formula, case, theory, remark, result
layered hexagonal (held flat) Al0.67Sc0.33N with Be on 18.8% of the cation sites and compensating vacancies on 6.25% of the N sites, "stress-free, one quasi-random Al23Sc16Be9N45 cell", r²SCAN+rVV10, not checked against measurements, a lattice parameter 3.406 Å; c-axis lattice constant 4.256 Å
gas-phase dissociative ionization e⁻ + BCl(NEtMe) → B(NEtMe)⁺ + Cl + 2 e⁻, -, CCSD(T)//ωB97X-D3(BJ), not checked against measurements, thermochemical threshold Eth(0 K) 11.79 eV
"Hf0.5Zr0.5O2:Ce (Pca2₁, Ce on 9.38% of cation sites)", "no applied stress, one quasirandom Zr15Hf14Ce3O64 supercell, single-domain homogeneous reversal by way of the T phase (P4_2/nmc)", r²SCAN+rVV10, this method missed its lab check; real films switch at far lower fields, "intrinsic coercive field from the maximum slope of the switching path, forward 11.0 MV/cm; intrinsic coercive field from max. dE/dP along the path, backward switching 10.5 MV/cm"
aqueous Si(NH2)2-NH in the ring Si(NH2)2NH(SiH2NH)2, before any attack on the bond shown by the dash, B3LYP-D4/C-PCM, -, length of the Si–N bond to the leaving group 1.729 Å